[r²SCAN] Sc4GaGeN2 (space group P-6m2): field gradient Vzz (Ga) = -18.5 ×10²¹ V/m², field gradient's asymmetry (Ga) = 0.00, quadrupole coupling size (Ga) = 76.6 MHz, highest NQR line (Ga) = 38.3 MHz, field gradient Vzz (Ge) = -23.7 ×10²¹ V/m², field gradient's asymmetry (Ge) = 0.00
[r²SCAN] CuAu6Al (space group Cmmm): field gradient Vzz (Cu) = -1.68 ×10²¹ V/m², field gradient's asymmetry (Cu) = 0.94, quadrupole coupling size (Cu) = 8.93 MHz, highest NQR line (Cu) = 5.08 MHz, field gradient Vzz (Al) = 1.70 ×10²¹ V/m², field gradient's asymmetry (Al) = 0.07